Computed values

hydrogen-terminated silicon (100)-(2×1) with singly capped dimer atoms and 1.7 × 10¹⁴ cm⁻² of fluorine in place of hydrogen, recoil ejection of F from the surface, primary knock-on atom F in the topmost position, 1 F–Si bond to the slab, directed along the normal toward vacuum, 1.18 nm² cell, 0 K / r2SCAN molecular dynamics (remark: not checked against measurements) / outward kinetic energy of escaped fluorine (estimated, 6.778 eV recoil): 0.17 eV / outward kinetic energy of escaped fluorine (estimated, 8.441 eV recoil): 2.11 eV
initially bare TiN(100), then modified (added F: 5.6 per nm²), recoil ejection of F from the surface, kick along the outward normal to the F atom, which has 1 F-Ti bond to the surface and is outermost, 0.71 nm² cell at 0 K / r2SCAN molecular dynamics (remark: not checked against measurements; the fragment may still share charge with the slab where its flight was stopped) / outward kinetic energy of escaped fluorine (estimated, 6.625 eV recoil): 0.31 eV